Calculations on the (0001) surface of α-quartz GeO2 (space group P3221) (9.5 Å film) with PET-OMat-S (machine-learned potential) yield a specific surface energy of 0.50 J m⁻².
With DFT-r2SCAN, we obtain for the (110) surface of LiPd2Sn (space group Fm-3m) (9.0 Å film) (remark: doubtful) a density of states within about 0.2 eV of the Fermi energy of 0.316 states/eV per atom.
With DFT-PBEsol, we obtain for the (110) MoReS$_2$Te$_2$ surface (space group Imm2) (5.0 Å film) a work function φ of 4.77 eV.
With DFT-PBE, we obtain for LaAgPbSb (space group P4/nmm) a density of states within about 0.4 eV of the Fermi energy of 0.577 states/eV per atom.
Calculations on an atomically thin sheet of WMoSe$_3$Te (space group Pmn2$_1$) (2 layers) with HSE06@PBE yield a calculated E$_g$ (direct) of 1.437 eV.
With DFT-PBEsol, we obtain for Pt$_3$PdSi$_4$ (space group Pm) a unit cell dimension a of 5.557 Å, a length of lattice vector b of 3.587 Å and a c-axis lattice parameter of 5.940 Å.
Calculations on the (001) Si surface (9.5 Å film, hydrogen-capped) with DFT-r2SCAN yield an IP of 5.26 eV.
Calculations on NbMoAlC (space group P-6m2) with DFT-PBE yield a formation energy per atom of -0.40 eV/atom.
With HSE06@PBE, we obtain for the (001) rock-salt ZnO surface (space group Fm-3m) (10.7 Å film) a conduction band minimum below the vacuum level of 3.97 eV. In experiments on ZnO (phase not stated), the electron affinity is 4.1 eV (from conduction band level relative to vacuum).
Calculations on the (100) In$_2$AsSb surface (space group Pmn2$_1$) (9.1 Å film) with HSEsol yield a conduction band minimum below the vacuum level of 3.92 eV.
With DFT-PBE, we obtain for Sc$_3$AlGa$_2$N$_6$ (space group C2/m) (remark: doubtful) a m$_e$* of 0.47 m_0.
With DFT-PBE, we obtain for tetragonal SrHfO$_3$ an average ε$_∞$ of 4.369, a mean long-wavelength refractive index of 2.090 and a birefringence n$_∥$ − n$_⊥$ relative to the optic axis of 0.029.